Simulation summary

monoclinic RbAg2HfF8 (rubidium silver hafnium fluoride) [C2/m] was studied in HSE, where its maximum absolute local magnetic moment on Ag (atomic-sphere integration) equals 0.30 μ_B and its maximum absolute local magnetic moment on F (atomic-sphere integration) equals 0.15 μ_B.
Within r²SCAN, SrCa2Ga6 [P6/mmm] is found to have a ρλ along the worst axis of 26.9 ×10⁻¹⁶ Ω m².
Within r²SCAN, orthorhombic LiYb(CN2)2 [Pbcn] is found to have a 300 K effective density of valence-band states NV of 3e+19 cm⁻³, an energy separation to the next valence band of the same spin of 0.02 eV and an energy distance to the opposite-spin VBM of 0.06 eV.
monoclinic Ga2Se2S [Cc] was studied in r²SCAN, where its K/μ equals 1.51, its longitudinal sound velocity vL equals 3.77 km s⁻¹, its sound velocity vT (shear mode) equals 2.24 km s⁻¹, its average sound speed v_avg equals 2.48 km s⁻¹, its Debye temp. equals 254 K and its minimum phonon thermal conductivity equals 0.55 W m-1 K-1.
Within r²SCAN, cubic MgRhZn4 intermetallic [F-43m] is found to have a R(450 nm) of 53 %, a R(550 nm) of 54 %, a R(633 nm) of 41 % and a R(650 nm) of 40 %.
Within r2SCAN+SOC, Na2Mg2US6 [C2/m] is found to have a SOC-induced valence-band spin splitting of 0.00 meV, a linear spin-splitting coefficient for holes of 0.00 eV Å, a conduction-band spin splitting of 0.00 meV and a linear spin-splitting coefficient of the conduction band of 0.00 eV Å.
triclinic C15H12BrNO2S [P-1] was studied in r2SCAN+rVV10, where its average Bader volume per C atom equals 9.1 Å3, its average Bader volume per H atom equals 6.7 Å3, its average Bader volume per O atom equals 16.1 Å3, its average Bader volume per N atom equals 17.2 Å3, its average Bader volume per S atom equals 26.6 Å3 and its average Bader volume per Br atom equals 35.6 Å3.
Within r²SCAN, rhombohedral La2Mg16Ru intermetallic [R3m] is found to have an average Bader volume per La atom of 30.0 Å3, an average Bader volume per Mg atom of 14.6 Å3 and an average Bader volume per Ru atom of 46.7 Å3.
Within r²SCAN, ZrB12 [Fm-3m] is found to have an interband ε2 at 3 eV of 8.7 and an interband ε2 at 5 eV of 13.
orthorhombic ScMgRh intermetallic [Pnma] was studied in r²SCAN, where its modulus of the magnesium nuclear quadrupole coupling e²Qq/h equals 4.51 MHz, its highest pure quadrupole resonance frequency of magnesium equals 1.35 MHz, its principal EFG component Vzz at the Rh site equals -4.73 ×10²¹ V/m² and its rhodium electric field gradient (EFG) asymmetry parameter equals 0.09.
Within r2SCAN+U, KTlNiF6 [P-31c] is found to have a principal EFG component Vzz at the Ni site of 0.21 ×10²¹ V/m², a nickel electric field gradient (EFG) asymmetry parameter of 0.00, a modulus of the nickel nuclear quadrupole coupling e²Qq/h of 0.839 MHz, a highest pure quadrupole resonance frequency of nickel of 0.420 MHz, a principal EFG component Vzz at the F site of -8.07 ×10²¹ V/m² and a fluorine electric field gradient (EFG) asymmetry parameter of 0.99.
Within r2SCAN+U, BaEr2CoO5 [Immm] is found to have an O 2p PDOS per atom integrated over occupied states of 5.1 and an O 2p-band center vs. VBM (occupied states) of -2.89 eV.